crystal	space group	case	theory	remark	result
ordered Cd0.75Zn0.25S0.75Se0.25	#156	-	PET-OMAD-S+D3(BJ) (machine-learned potential)	-	volume per atom 23.4 Å³/atom
Hf4O	#221	-	PBEsol	-	N(E) within ~0.2 eV of E_F 0.705 states/eV per atom; G_H 85.52 GPa; Hill Young's modulus E_H 215.5 GPa; C11 239.1 GPa; C12 104.8 GPa; C44 100.6 GPa
NaSeTeY	#24	-	r2SCAN	doubtful: it relaxed to a cell whose proportions differ from the given one's by over 8%	computed smallest direct gap 2.744 eV
BaLiSb2Tl	#119	-	LDA	-	volume per atom 28.8 Å³/atom
I5In4K	#87	-	SG4	doubtful: it includes the strain energy of another functional's geometry	formation energy per atom -0.64 eV atom⁻¹
ordered Ta0.5Nb0.5CoSi	#115	-	r2SCAN	-	highest Γ-point phonon frequency of the simulation cell 383.7 cm-1; energy of mixing ΔE_mix (reference states: NbCoSi and TaCoSi, both in space group F-43m) -0.207 meV per atom
PtAsS	Pmn21	-	BEEF-vdW	-	formation energy per atom -0.35 eV atom⁻¹
TaIr5	Cmmm	-0.75% biaxial strain in the (001) plane	SevenNet-0 (machine-learned potential)	without LO-TO splitting	maximum zone-center phonon frequency (no LO-TO splitting) 155 cm-1